When one excess H2O in molecular or dissociated (2 OH) form in a-InGaZnO (In/Ga/Zn = 10/1/1) (at a site beside a void where it rests at charge 0 as two hydroxyls, with O bonded to In at 2.24 Å, In at 2.24 Å, In at 2.25 Å, and O bonded to Zn at 1.95 Å, In at 2.15 Å) is calculated with HSE06 (remark: a learned potential made the glass; not checked against measurements, and a related check on crystals missed; one site in one model), the dissociation energy ΔE<sub>diss</sub> (intact molecule → two hydroxyls) is -0.32 eV.

When the gas-phase dissociative ionization e⁻ + GeMeBr3 → GeBr3⁺ + CH3 + 2 e⁻ is calculated with ωB97M-V//ωB97X-D3(BJ) (remark: not checked against measurements), the thermochemical threshold at 0 K is 11.30 eV.

When the removal of one surface atom as SiCl2(g) on Si(100)-(2×1), with one H on each dimer atom, after replacing 5.1 H per nm² by Cl (1.18 nm² cell) is calculated with rev-vdW-DF2//r2SCAN+rVV10 (remark: not checked against measurements; an upper bound), the removal energy at the easiest site found, with any ligands taken from the surface is 4.89 eV.

When the gas-phase dissociation AlMe(SiH3)⁺ → AlMe + SiH3⁺ is calculated with ωB97M-V//ωB97X-D3(BJ) (remark: not checked against measurements), the D(0 K) is 3.23 eV.

When bulk Ge (Fd-3m) containing In_Ge defects at a site fraction of 1.56% (6.8×10²⁰ cm⁻³) (neutral dopants in a periodic supercell, undoped r2SCAN lattice parameters, without SOC, CBM taken at L) is calculated with r²SCAN (remark: not checked against measurements), the dopant-induced shift of the lowest CBM sublevel is 0.028 eV, the spectral weight of the lowest CBM-derived level is 74 %, the doping-induced shift of the second-lowest level of the split conduction band edge is 0.232 eV and the CB-edge spectral weight in the 2nd-lowest split level is 15 %.

When CH<sub>3</sub>NH on the Sc/Si-terminated ScSi(010) surface (c < a < b setting) is calculated with r2SCAN+rVV10//rev-vdW-DF2 (remark: the same calculation in rev-vdW-DF2 missed its lab check), the formation energy relative to CH<sub>4</sub>(g), NH<sub>3</sub>(g) and H<sub>2</sub>(g) is -0.26 eV.

When cyclo[C(CHCH)CCHCHCH]* → cyclo[C(CCH)CCHCHCH]* + H* on Ir(211) is calculated with harmonic transition-state theory on rev-vdW-DF2 (remark: this method missed its lab check on barriers), the log10 k<sub>fwd</sub> (s⁻¹) at 200 °C is 7.4, the log10 k<sub>fwd</sub> (s⁻¹) at 300 °C is 8.4, the log10 k<sub>fwd</sub> (s⁻¹) at 400 °C is 9.2 and the log10 of the reverse rate coefficient in s⁻¹ per surface site at 300 °C, for unit coverages of the reacting species is 4.3.

When the initial uptake of HfCl4 with no inhibitor on clean (111) surface of copper in comparison with amorphous Ta<sub>2</sub>O<sub>5</sub> bearing 4.7 OH per square nanometer (gas-phase precursor at a pressure of 10 Pa) is calculated with transition-state theory on optB88-vdW//r2SCAN+rVV10 (no better than guessing on published processes) (remark: r2SCAN+rVV10 missed its lab check on sticking probabilities; first steps on ideal surfaces, not a film's selectivity; one patch of a glass that a learned potential made; the limits are for a further step that takes 1 s or no time; the slab has a lower form; this approach missed its lab check on selectivity; uptake on Ta2O5 may be too high), the log10 uptake-rate ratio, Cu(111) over Ta<sub>2</sub>O<sub>5</sub>, at 150 °C (lower bound) is -8.1, the log10 uptake-rate ratio, Cu(111) over Ta<sub>2</sub>O<sub>5</sub>, at 250 °C (lower bound) is -9.6, the log10 uptake-rate ratio, Cu(111) over Ta<sub>2</sub>O<sub>5</sub>, at 350 °C (lower bound) is -10.6, the maximum log10 ratio of uptake rates, Cu(111) over Ta<sub>2</sub>O<sub>5</sub>, at 150 °C (upper bound) is 0.0, the maximum log10 ratio of uptake rates, Cu(111) over Ta<sub>2</sub>O<sub>5</sub>, at 250 °C (upper bound) is 0.0 and the maximum log10 ratio of uptake rates, Cu(111) over Ta<sub>2</sub>O<sub>5</sub>, at 350 °C (upper bound) is 0.0.

When Ti on S's site in free-standing monolayer 1T-SnS2 is calculated with HSE06 (remark: the same atoms are lower as another defect; such values missed their lab check), the trap level E<sub>t</sub> − E<sub>v</sub> (0/1+) is 1.86 eV, the trap depth E<sub>c</sub> − E<sub>t</sub> (0/1+) is 0.67 eV, the defect level ε(+1/0) with respect to the vacuum level is -5.59 eV, the trap level E<sub>t</sub> − E<sub>v</sub> (1-/0) is 2.16 eV, the trap depth E<sub>c</sub> − E<sub>t</sub> (1-/0) is 0.36 eV and the defect level ε(0/-1) with respect to the vacuum level is -5.28 eV.

When a Cl atom (no bond to the surface; accepting an H bond from N, accepting 2 H bonds from O) of reacted SiCl4 (split into Cl3Si (on O) and Cl (with no bond to the surface)) on (OH + H)/AlN(10-10) (one Al-OH bond per top Al, one N-H bond per top N) (adsorbate coverage of 1.08 per nm²) is calculated with HSE06 ΔSCF on r2SCAN+rVV10 geometries (remark: not checked against measurements; the surface is metastable, as it has a lower form; other products may be lower), the Cl 2p3/2 binding energy minus that of Cl bonded to Si in gaseous SiCl<sub>4</sub> is -4.51 eV.

When the gas-phase electron-impact dissociative ionization TeCl + e⁻ → Cl⁺ + Te + 2e⁻ is calculated with r2SCAN-D4//ωB97X-D3(BJ) (remark: not checked against measurements), the thermochemical threshold at 0 K is 15.75 eV.

We ran r2SCAN+rVV10 on the reaction Mo(C6H6)2 → C12H11Mo* + H* (by C-H scission) at a full inhibitor layer of butanethiol (bound by BuSH → C4H9* + S* + ½ H2; 2.7 per nm²), less one molecule per cell, on bare W(110) surface (cell footprint 1.48 nm²) (remark: not checked against measurements; a higher saddle may lie on the way; a spectator ligand has slipped on or left its metal; a structure isn't fully relaxed; an unconfirmed saddle; the inhibitors move aside, over an unknown barrier) and found that its transition-state energy referenced to the reactants at infinite separation is -2.12 eV and its ΔE‡ shift of the TS level by the inhibitor (inhibited − uninhibited, best site on each) is 1.73 eV.

When (Ga, H) co-doped anatase TiO<sub>2</sub> (1 Ga_Ti + 1 H_i in 16 f.u.) (lowest in energy of the arrangements tried, cell shape and volume relaxed, space group P1) is calculated with PBEsol (remark: not checked against measurements), the calculated band-gap energy is 2.15 eV.

When the aqueous conversion of [Ta(SO3)(OH)3(H2O)] (distorted octahedral, singlet, ligand bound by 2 O) to [Ta(SO3)(OH)3(H2O)2] (octahedral, singlet, ligand bound by 1 O) (balanced by liquid water; ligand, in any protonation state: sulfite) is calculated with PBE0-D3(BJ)/SMD//B3LYP-D4 with no outer waters (remark: not checked against measurements), the standard free energy change ΔG° at 25 °C is 17.7 kJ mol⁻¹.

We ran ωB97M-V//ωB97X-D3(BJ) on the gas-phase dissociative electron attachment e⁻ + AlMe(OMe)2 → AlMe(OMe)⁻ + OCH3 (remark: not checked against measurements) and found that its thermochemical threshold at 0 K is 3.80 eV.

When CF<sub>3</sub>COOH on bare NiSi(010), Miller indices referred to the Pnma cell with b as the short axis (coverage 0.89 per nm², reacted: split into OH (on Si) and C2OF3 (on Ni and Si), 1 C-O bond opened) is calculated with rev-vdW-DF2 (remark: not checked against measurements; the thin slab distorts; the surface is metastable, as it has a lower form; other products may be lower), the ΔE<sub>ads</sub>, reactive, from the gas phase (exothermic < 0) is -2.95 eV.